First-principles data

CaTa<sub>2</sub>Sb<sub>2</sub>O<sub>11</sub> (#8) was studied in DFT-PBEsol, where its volume equals 15 Å^3/atom. Within PET-OMat-S (machine-learned potential), Ca<sub>2</sub>FeRu<sub>3</sub>Si<sub>2</sub>P<sub>2</sub> (#5) is found to have a volume of 16 Å^3/atom. Y<sub>2</sub>C<sub>3</sub>N<sub>6</sub> (#12) ((001)-plane biaxial strain: +2.4%) was studied in DFT-PBEsol, where its volume equals 13 Å^3/atom. Within r2SCAN+rVV10, Sc<sub>4</sub>ZrFe<sub>5</sub> (#123) (under 6 GPa) (remark: doubtful) is found to have a volume of 16 Å^3/atom. Within DFT-r2SCAN, GeSiC (#46) (under 3 GPa) is found to have a volume of 13 Å^3/atom. ordered Sn<sub>1.25</sub>Si<sub>0.75</sub>Pb (#156) was studied in DFT-PBEsol, where its volume equals 33 Å^3/atom. Within r2SCAN+rVV10, B<sub>4</sub>N<sub>2</sub>PSb (#8) ((100)-plane biaxial strain: -1%) is found to have a volume of 11 Å^3/atom. Hf4Ru3Co (Pmmm) was studied in PET-OMat-S (machine-learned potential), where its volume equals 17 Å^3/atom. PbMgSe2 (Pmc21) was studied in DFT-r2SCAN, where its volume equals 32 Å^3/atom. Within DFT-HSE06, MgLa2CoC (P4/mmm) (at 4 GPa) is found to have a volume of 21 Å^3/atom. Pt<sub>7</sub>Ni (#139) was studied in DFT-PBEsol (remark: not the ground state), where its volume equals 15 Å^3/atom. Within PET-MAD-S 1.6+D3(BJ) (machine-learned potential), GaBN<sub>2</sub> (#187) is found to have a volume of 13 Å^3/atom. Within rSCAN, SrAuGa6 (P4/mmm) is found to have a volume of 20 Å^3/atom. Within DFT-r2SCAN, NiW<sub>8</sub> (#139) is found to have a volume of 15 Å^3/atom. Within DFT-r2SCAN, La<sub>2</sub>Ir<sub>5</sub>PtCd (#8) (under 5 GPa) is found to have a volume of 19 Å^3/atom. LiMgSc<sub>8</sub>Ag<sub>2</sub>Zn<sub>4</sub> (#10) was studied in DFT-r2SCAN, where its volume equals 20 Å^3/atom.